* ordered NiSi$_{0.5}$Ge$_{0.5}$ (Pmc2$_{1}$), (0 1 0) slab, 5.7 Å film: DFT (r2SCAN) computed band gap 0.0 eV